{"formula": "Ga2SiO5", "sg": "Pnma", "case": "V_{Ga}^0 defect (6-fold site), 32-atom supercell", "xc": "PBE", "average outward breathing displacement of the defect's nearest neighbours [Å]": 0.203, "maximum host-atom displacement [Å]": 0.361}
{"formula": "HfZrN2O", "sg": "Cm", "case": "neutral N vacancy (site 4 of 6), 30-atom cell", "xc": "r2SCAN", "average outward breathing displacement of the defect's nearest neighbours [Å]": 0.053, "maximum host-atom displacement [Å]": 0.092}
{"formula": "ordered Sc0.25Al0.75N", "sg": "Pm-3m", "case": "V_{Al}^0 defect, 32-atom supercell", "xc": "PBEsol", "average outward breathing displacement of the defect's nearest neighbours [Å]": 0.165, "maximum host-atom displacement [Å]": 0.183}
{"formula": "ordered Sn0.2Si0.8C", "sg": "Cm", "case": "V_{C}^0 defect (site 3 of 5), 30-atom supercell", "xc": "PBEsol", "average outward breathing displacement of the defect's nearest neighbours [Å]": 0.009, "maximum host-atom displacement [Å]": 0.109}
{"formula": "Mg3H4O5", "sg": "P-3m1", "case": "V_{H}^0 defect (site 1 of 2), 48-atom supercell", "xc": "PBE+D3(BJ)", "average outward breathing displacement of the defect's nearest neighbours [Å]": 0.070, "maximum host-atom displacement [Å]": 0.363}
{"formula": "CdCr6Ge", "sg": "Pm-3", "case": "V_{Ge}^0 defect, 32-atom supercell", "xc": "PBEsol", "average outward breathing displacement of the defect's nearest neighbours [Å]": -0.101, "maximum host-atom displacement [Å]": 0.102}
{"formula": "GeC7", "sg": "P-43m", "case": "C_{Ge}^0 defect, 64-atom supercell", "xc": "r2SCAN", "average outward breathing displacement of the defect's nearest neighbours [Å]": -0.229, "maximum host-atom displacement [Å]": 0.229}
{"formula": "CuCrO2", "sg": "C2/m", "case": "neutral Cr-on-Cu antisite, 32-atom cell", "xc": "PBEsol", "average outward breathing displacement of the defect's nearest neighbours [Å]": 0.064, "maximum host-atom displacement [Å]": 0.074}
{"formula": "ordered Ga0.5Al0.5P", "sg": "R3m", "case": "Ga_{P}^0 defect (next to 1 Al and 3 Ga), 28-atom supercell", "xc": "PBEsol", "average outward breathing displacement of the defect's nearest neighbours [Å]": 0.083, "maximum host-atom displacement [Å]": 0.120}
{"formula": "AlZrB4", "sg": "Pmmm", "case": "Zr_{Al}^0 defect, 24-atom supercell", "xc": "PBE", "average outward breathing displacement of the defect's nearest neighbours [Å]": 0.027, "maximum host-atom displacement [Å]": 0.034}
{"formula": "molybdenum disilicide (MoSi2)", "sg": "Fmmm", "case": "V_{Mo}^0 defect, (110)-oriented, in-plane biaxial strain of +0.75%, supercell size 27 atoms", "xc": "PBE", "average outward breathing displacement of the defect's nearest neighbours [Å]": -0.022, "maximum host-atom displacement [Å]": 0.042}
{"formula": "GaNbC2", "sg": "P63mc", "case": "neutral C vacancy (next to 3 Ga and 1 Nb), 32-atom cell", "xc": "PBEsol", "average outward breathing displacement of the defect's nearest neighbours [Å]": -0.029, "maximum host-atom displacement [Å]": 0.111}
{"formula": "ordered Ga0.5Al0.5Sb", "sg": "P3m1", "case": "Sb_{Ga}^0 defect (site 2 of 3), 36-atom supercell", "xc": "PBEsol", "average outward breathing displacement of the defect's nearest neighbours [Å]": 0.269, "maximum host-atom displacement [Å]": 0.280}
{"formula": "α-Sr3P2O8", "sg": "R-3m", "case": "V_{P}^0 defect, 52-atom supercell", "xc": "r2SCAN", "average outward breathing displacement of the defect's nearest neighbours [Å]": -0.329, "maximum host-atom displacement [Å]": 1.734}
{"formula": "SnGe7", "sg": "I-42m", "case": "neutral Ge vacancy (site 3 of 3), 32-atom cell", "xc": "PBE", "average outward breathing displacement of the defect's nearest neighbours [Å]": -0.434, "maximum host-atom displacement [Å]": 0.437}
{"formula": "ordered GaTe0.25Se0.5S0.25", "sg": "P3m1", "case": "V_{Se}^0 defect (site 1 of 2), 32-atom supercell", "xc": "PBE+D3(BJ)", "average outward breathing displacement of the defect's nearest neighbours [Å]": -0.215, "maximum host-atom displacement [Å]": 0.219}
{"formula": "ordered Si0.3Ge0.7", "sg": "R3m", "case": "V_{Si}^0 defect (site 3 of 3), 40-atom supercell", "xc": "PBEsol", "average outward breathing displacement of the defect's nearest neighbours [Å]": -0.513, "maximum host-atom displacement [Å]": 1.653}
{"formula": "Cd6SSe5", "sg": "P3m1", "case": "S_{Se}^0 defect (site 3 of 5), 36-atom supercell", "xc": "PBEsol", "average outward breathing displacement of the defect's nearest neighbours [Å]": -0.088, "maximum host-atom displacement [Å]": 0.102}
{"formula": "GaIn2As3", "sg": "Cm", "case": "V_{In}^0 defect (site 3 of 4), 36-atom supercell", "xc": "PBE", "average outward breathing displacement of the defect's nearest neighbours [Å]": -0.307, "maximum host-atom displacement [Å]": 0.454}
{"formula": "SnSrP", "sg": "P4/nmm", "case": "V_{Sr}^0 defect, 24-atom supercell", "xc": "PBEsol", "average outward breathing displacement of the defect's nearest neighbours [Å]": -0.001, "maximum host-atom displacement [Å]": 0.043}
{"formula": "B1 lead selenide", "case": "Se_{Pb}^0 defect, 32-atom supercell", "xc": "PBE", "average outward breathing displacement of the defect's nearest neighbours [Å]": -0.007, "maximum host-atom displacement [Å]": 0.327}
{"formula": "CdTe", "sg": "P3m1", "case": "neutral Te vacancy, 36-atom cell", "xc": "PBEsol", "average outward breathing displacement of the defect's nearest neighbours [Å]": -0.387, "maximum host-atom displacement [Å]": 1.084}
{"formula": "GeSi2", "sg": "Cm", "case": "V_{Si}^0 defect (site 2 of 8), 36-atom supercell", "xc": "PBE", "average outward breathing displacement of the defect's nearest neighbours [Å]": -0.171, "maximum host-atom displacement [Å]": 0.570}
{"formula": "GaMgN", "sg": "P4/nmm", "case": "Ga_{Mg}^0 defect, 24-atom supercell", "xc": "PBEsol", "average outward breathing displacement of the defect's nearest neighbours [Å]": -0.070, "maximum host-atom displacement [Å]": 0.149}